{"formula": "α-quartz germanium(IV) oxide", "case": "N_O–N_O center, charge +1, spin 1/2, about C1 symmetry, nucleus: Ge with 3 O at 1.72 to 1.74 Å and 1 N at 1.95 Å, 1.95 Å from the atom with the most spin", "xc": "r²SCAN on HSE06 geometries", "nuclear quadrupole coupling constant CQ of ⁷³Ge [MHz]": -45.2, "spin-up minus spin-down electron count in the atom's Voronoi cell [electrons]": -0.001}
{"formula": "β-gallium sesquioxide", "sg": "C2/m, No. 12", "case": "Ge_Ga–Ca_Ga center, charge +1, spin 1/2, on the Ga site with 4 O at a mean 1.84 Å and the Ga site with 6 O at a mean 2.00 Å, about C1 symmetry, nucleus: Ge with 4 O at 1.73 to 1.77 Å, part of the defect, 4.85 Å from the atom with the most spin", "xc": "PBEsol on HSE06 geometries", "nuclear quadrupole coupling constant CQ of ⁷³Ge [MHz]": -28.5, "spin-up minus spin-down electron count in the atom's Voronoi cell [electrons]": 0.000}